compound; functional; result
hexagonal Ta4AlC3(0001)/orthorhombic Sb2Se3(100); r2SCAN+rVV10; "shortest interatomic distance across the interface 2.52 angstrom; dipole potential step across the interface -0.0564 eV"
hcp Er(10-11)/orthorhombic Ca3VN3(001); r2SCAN+rVV10; "shortest interatomic distance across the interface 2.30 angstrom; dipole potential step across the interface 0.729 eV"
P42/mnm RuO2(101) on C2/m AlWO4(20-1); r2SCAN+rVV10; "shortest interatomic distance across the interface 1.89 angstrom; dipole potential step across the interface 0.307 eV"
cubic TiN(100)/cubic Si(110), lattice match 2; r2SCAN+rVV10; "shortest interatomic distance across the interface 2.66 angstrom; dipole potential step across the interface -2.37 eV"
bcc Li(110)/hexagonal NiSb(0001), lattice match 4; r2SCAN+rVV10; "shortest interatomic distance across the interface 2.30 angstrom; Φ(Li) − Φ(NiSb) -1.19 eV"
P63/mmc Cr2AlC(0001) on P-62m CaAgP(10-10); r2SCAN+rVV10; "shortest interatomic distance across the interface 2.29 angstrom; dipole potential step across the interface 1.27 eV"
tetragonal YSi2(001)/cubic CaS(100); r2SCAN+rVV10; "shortest interatomic distance across the interface 2.82 angstrom; dipole potential step across the interface 1.68 eV"
rhombohedral PdCoO2(01-12)/rhombohedral ScCl3(0001); r2SCAN+rVV10; "shortest interatomic distance across the interface 2.91 angstrom; dipole potential step across the interface 0.341 eV"
rock-salt TbN(100)/cubic Cu3NbS4(100); r2SCAN+rVV10; shortest interatomic distance across the interface 1.86 angstrom
cubic TiN(100)/zircon-type ZrSiO4(110); r2SCAN+rVV10; "shortest interatomic distance across the interface 2.14 angstrom; dipole potential step across the interface -1.16 eV"
orthorhombic PdGe(011)/α-BiTaO4(010); r2SCAN+rVV10; "shortest interatomic distance across the interface 1.81 angstrom; dipole potential step across the interface 1.53 eV"
hexagonal Hf(0001)/hexagonal BeO(0001)A; r2SCAN+rVV10; "shortest interatomic distance across the interface 2.15 angstrom; dipole potential step across the interface 0.178 eV"
cubic TiN(100)/rock-salt TbN(100); r2SCAN+rVV10; "shortest interatomic distance across the interface 2.40 angstrom; dipole potential step across the interface 0.130 eV"
cubic CoSi2(110)/hexagonal Nb3Te4(10-10); r2SCAN+rVV10; shortest interatomic distance across the interface 2.50 angstrom
trigonal SiO2(10-11)/tetragonal CuInSe2(110), lattice match 3; r2SCAN+rVV10; shortest interatomic distance across the interface 1.86 angstrom
fcc Cu(111)/hexagonal MoS2(0001); r2SCAN+rVV10; "shortest interatomic distance across the interface 2.38 angstrom; dipole potential step across the interface 0.417 eV"